Calculations on KNa3SiCN4 in Cm with PBEsol yield an electron band mass of 0.60 m_0.
With PBEsol, we obtain for Na2YBiTeSe3 in #6 (remark: doubtful) an electron band mass of 0.21 m_0.
Calculations on ordered Zn2Sn0.5Si0.5O4 in #82 with r²SCAN yield an electron band mass of 0.29 m_0.
With PBEsol, we obtain for HgBe4SSe4 in #160 an electron band mass of 0.23 m_0.
Calculations on Al3P2As in #21 with PBEsol+D3 yield an electron band mass of 0.29 m_0.
Calculations on ordered Rb0.5K0.5CaAs in #99 with HSE06 yield an electron band mass of 0.24 m_0.
Calculations on LiTiPdTl in F-43m with AM05 yield an electron band mass of 1.75 m_0.
Calculations on PbB2S2OF2 in #8 with rVV10 (remark: doubtful) yield an electron band mass of 1.02 m_0.
Calculations on BeCd4Se3Te2 in #44 with PBEsol yield an electron band mass of 0.08 m_0.
Calculations on BeZnGe2As4 in #82 with r²SCAN yield an electron band mass of 0.21 m_0.
Calculations on Al3AsSb2 in #156 with r²SCAN yield an electron band mass of 0.13 m_0.
Calculations on SrCaO2 in Pnma with PBEsol yield an electron band mass of 0.41 m_0.
Calculations on ordered ScIn0.5Ga0.5S3 in #6 with r2SCAN+D3(BJ) (remark: doubtful) yield an electron band mass of 0.70 m_0.
With HSE06, we obtain for ordered LiCaBr0.5Cl2.5 in #1 an electron band mass of 0.41 m_0.
Calculations on Ca2OPo in #129 with GAM yield an electron band mass of 0.34 m_0.
With AM05, we obtain for CaCd2C3N6 in #12 an electron band mass of 0.88 m_0.
Calculations on Sc4TeSe5 in C2 with r²SCAN (remark: doubtful) yield an electron band mass of 1.23 m_0.
Calculations on BeCu2Br3Cl in #8 with PBEsol yield an electron band mass of 0.28 m_0.
Calculations on ordered Cd0.5Hg0.25Zn0.25Te in #160 with LDA yield an electron band mass of 0.03 m_0.
With r²SCAN, we obtain for Rb2LiTcO4 in #82 an electron band mass of 2.07 m_0.
Calculations on K4SiCN4 in C2/m with r2SCAN+D4 yield an electron band mass of 0.67 m_0.
Calculations on BaAu2SnTe2Se2 in #5 with rSCAN yield an electron band mass of 0.41 m_0.
Calculations on Ba3OSe2 in #164 with WC yield an electron band mass of 0.44 m_0.
With r²SCAN, we obtain for BaSr2S3 in #71 an electron band mass of 0.51 m_0.